First-principles data

Calculations on half-Heusler ZrRhBi with r²SCAN yield a min. optical phonon freq. at Γ (imag. as negative) of 158.7 cm^-1, an orientationally averaged electronic relative permittivity εr,∞ of 17.30, a mean long-wavelength refractive index of 4.159 and a birefringence (ne − no) of 0.000.